{"formula": "CdZnTeSe", "sg": "I212121", "xc": "r2SCAN+rVV10", "elastic modulus c11 [GPa]": 70.2, "elastic modulus c12 [GPa]": 45.6, "elastic modulus c13 [GPa]": 45.1, "elastic modulus c22 [GPa]": 71.0, "elastic modulus c23 [GPa]": 45.0, "elastic modulus c33 [GPa]": 65.5}
{"formula": "rhombohedral IrNb3P6O24", "sg": "R3, rhombohedral", "xc": "r2SCAN", "elastic modulus c15 [GPa]": 2.3}
{"formula": "Mg4B6O13", "sg": "I-43m", "xc": "r2SCAN", "elastic modulus c11 [GPa]": 300, "elastic modulus c12 [GPa]": 124, "elastic modulus c44 [GPa]": 96.1}
{"formula": "tetragonal PdRhLaSb2", "sg": "P4/nmm, tetragonal", "xc": "r2SCAN", "elastic modulus c11 [GPa]": 162, "elastic modulus c12 [GPa]": 76.5, "elastic modulus c13 [GPa]": 93.7, "elastic modulus c33 [GPa]": 161, "elastic modulus c66 [GPa]": 31.5}
{"formula": "GaLiSi2O6 clinopyroxene", "sg": "C2/c, monoclinic", "xc": "r2SCAN", "elastic modulus c44 [GPa]": 88.7, "elastic modulus c55 [GPa]": 79.3, "elastic modulus c66 [GPa]": 61.4, "elastic modulus c15 [GPa]": 32.3, "elastic modulus c25 [GPa]": 9.8, "elastic modulus c35 [GPa]": -10.1}
{"formula": "rhombohedral Au4MgSc2Y", "sg": "R-3m, rhombohedral", "xc": "r2SCAN", "elastic modulus c11 [GPa]": 167, "elastic modulus c12 [GPa]": 70.8, "elastic modulus c13 [GPa]": 70.8, "elastic modulus c33 [GPa]": 114, "elastic modulus c44 [GPa]": 32.6, "elastic modulus c14 [GPa]": -8.4}
{"formula": "La3Rh2Al4", "sg": "C2/m", "xc": "r2SCAN", "elastic modulus c44 [GPa]": 36.7, "elastic modulus c55 [GPa]": 24.9, "elastic modulus c66 [GPa]": 38.4, "elastic modulus c15 [GPa]": 3.0, "elastic modulus c25 [GPa]": 3.5, "elastic modulus c35 [GPa]": 3.1}
{"formula": "monoclinic Ag2PtPd6", "sg": "C2/m, monoclinic", "xc": "r2SCAN", "elastic modulus c46 [GPa]": -1.1}
{"formula": "cubic Ga8Ag3", "sg": "Pm-3m, cubic", "xc": "r2SCAN", "elastic modulus c11 [GPa]": 84.0, "elastic modulus c12 [GPa]": 59.1, "elastic modulus c44 [GPa]": 28.4}
{"formula": "orthorhombic PdTe2", "sg": "Pnma, orthorhombic", "xc": "r2SCAN+rVV10", "elastic modulus c44 [GPa]": 28.9, "elastic modulus c55 [GPa]": 33.4, "elastic modulus c66 [GPa]": 26.8}
{"formula": "Bi2Ge2S5", "sg": "P-3m1", "xc": "r2SCAN+rVV10", "elastic modulus c11 [GPa]": 107, "elastic modulus c12 [GPa]": 26.7, "elastic modulus c13 [GPa]": 22.6, "elastic modulus c33 [GPa]": 49.6, "elastic modulus c44 [GPa]": 22.3, "elastic modulus c14 [GPa]": -9.6}
{"formula": "orthorhombic VTi2SbN", "sg": "Cmcm, orthorhombic", "xc": "r2SCAN", "elastic modulus c11 [GPa]": 246, "elastic modulus c12 [GPa]": 93.4, "elastic modulus c13 [GPa]": 89.2, "elastic modulus c22 [GPa]": 181, "elastic modulus c23 [GPa]": 121, "elastic modulus c33 [GPa]": 269}
{"formula": "MnNiSn", "sg": "F-43m", "xc": "r2SCAN", "elastic modulus c11 [GPa]": 162, "elastic modulus c12 [GPa]": 71.5, "elastic modulus c44 [GPa]": 43.6}
{"formula": "monoclinic MoZnO4", "xc": "r2SCAN", "elastic modulus c46 [GPa]": -12.6}
{"formula": "triclinic SnMg4N4", "sg": "P-1, triclinic", "xc": "r2SCAN", "elastic modulus c24 [GPa]": 2.8, "elastic modulus c25 [GPa]": -1.5, "elastic modulus c26 [GPa]": -15.6, "elastic modulus c34 [GPa]": 4.1, "elastic modulus c35 [GPa]": -3.2, "elastic modulus c36 [GPa]": 21.4}
{"formula": "CsPO2S", "sg": "P-1", "xc": "r2SCAN+rVV10", "elastic modulus c45 [GPa]": -1.2, "elastic modulus c46 [GPa]": -0.5, "elastic modulus c56 [GPa]": 0.6}